Simulation summary

When a neutral gallium vacancy (V$_\text{Ga}$) in zinc-blende GaP (in the gallium-rich limit, using a cell of 32 atoms) is calculated with PET-OMat-S+D3(BJ) (machine-learned potential), the formation energy E$_f$ is 4.38 eV.

When gallium on the zinc site (Ga$_\text{Zn}$) (site 1 of 2) in CdZn$_2$In$_2$O$_6$ (space group R3m) (25% Ga substitution) is calculated with PBEsol, the unit-cell parameter a is 3.428 Å, the c lattice constant is 43.62 Å, the average of the 4 shortest interatomic distances from the doping site is 1.963 Å and the relative change in mean atomic volume is -0.304 %.